Computed values

Formula & System & Method & Remark & Result \\
\hline
chlorine-passivated Ge(100)-2×1 surface with one chlorine atom on each dimer atom & etch step (*Ge)2(*GeCl)GeCl + H2O(g) + H2O(g) → (*Ge)2(*GeCl)Ge(OH) + HCl(g) + H2O(g) (H2O replacing Cl, with a second H2O as the proton's relay), 1.28 nm² cell & HSE06-D3(BJ)//r²SCAN+rVV10 with a ωB97M-V cluster correction & r2SCAN+rVV10 missed its lab check on barriers; a higher saddle may lie on the way; a lower path may exist; the saddle may be that of another motion & transition-state energy relative to the adsorbed products 0.18 eV \\
penetration of atomic chlorine into the silicon-terminated (10$\bar{1}$2) surface of NbSi$_{2}$ & 1.0 Cl atoms/nm², from its most stable site on the surface to that up to 2.15 Å deep & RPBE + harmonic transition-state theory on rescaled rev-vdW-DF2 geometries and vibrations & not checked against measurements; a host atom moved far off its site; a lower route may have been missed; rough, as the saddle is mainly a motion of other atoms & log₁₀[k(200 °C)/s⁻¹] -59.8; log₁₀[k(300 °C)/s⁻¹] -47.2; log₁₀[k(400 °C)/s⁻¹] -38.4 \\
La$_{2}$O$_{3}$(0001) (hexagonal, hydroxylated, 10.0 OH/nm²) & C atom (in C6H18N3Ti; bonded to 3 H and N; one of 6 alike) of the adsorbed product of the step O-H* + Ti(NMe2)4 → O-Ti(NMe2)3* + HNMe2, coverage 0.83 per nm² & r²SCAN on r²SCAN+rVV10 geometries & one of several forms of this termination; the surface is metastable, as it has a lower form; the product may have lower forms & Bader charge on C in the ground state 0.42 e; CLS_max − CLS_min for C 1s over like atoms (initial state) 0.42 eV \\
monoclinic hafnium dioxide & complex of scandium substituting for hafnium and niobium substituting for hafnium (Sc$_\text{Hf}$–Nb$_\text{Hf}$), charge 0, atom: O with 1 Nb at 1.88 Å, 1 Sc at 2.16 Å and 1 Hf at 2.19 Å, 1.9 Å from the defect & DFT (r2SCAN) & - & ground-state Bader charge of O -1.19 e; change in O Bader charge relative to the perfect crystal 0.10 e \\